DFT results

Formula & Case & Functional & Remark & Result \\
\hline
clean a-Al$_{2}$O$_{3}$ slab & O atom (bonded to O and Al of the surface) of adsorbed atomic O, areal coverage of 0.90 per square nanometer & r2SCAN ΔSCF on r2SCAN+rVV10 geometries & not checked against measurements; one small patch, and a learned potential made the glass & O 1s binding-energy shift excluding final-state relaxation, relative to O coordinated to 2 H in gaseous H$_{2}$O 0.45 eV \\
(101)-oriented α-cristobalite SiO$_{2}$ with a single-silanol surface concentration of 4.9 × 10¹⁴ cm⁻² & O atom (in Cl2HHfO2; bonded to H, O and Hf) of the adsorbed product of the step O-HfCl3* + H2O2 → O-HfCl2(OOH)* + HCl (earlier: HfCl4 binds at O-H and loses Cl as HCl), areal coverage of 0.61 per square nanometer & r2SCAN ΔSCF on r2SCAN+rVV10 geometries & not checked against measurements; the product may have lower forms & initial-state part of the O 1s shift (relative to O bonded to H and O in gaseous H2O2) 1.93 eV \\
am-HfO$_{2}$ with a surface OH concentration of 6.7 per nm² & O atom (bonded to H and O; accepting an H bond from O, donating an H bond to O) of intact adsorbed H2O2, areal coverage of 0.84 per square nanometer & r2SCAN ΔSCF on r2SCAN+rVV10 geometries & its lab check passed, but had no case like this; one small patch, and a learned potential made the glass & initial-state term of ΔE$_{B}$(O 1s) relative to the substrate line 2.38 eV \\